At the HSE level, HgSc4Sb4S (space group R3m) shows a volume per atom of 33.9 Å3/atom.